First-principles data

Formula, Case, Theory, QTAIM charge of the reacting Co atom at the transition state [e], QTAIM charge of the reacting Ti atom at the transition state [e], QTAIM charge of the reacting Cl atom at the transition state [e]
bare Co(0001), "reaction TiCl4 → TiCl3* + Cl*, 0.84 nm² cell", r²SCAN+rVV10, -0.01, 1.60, -0.61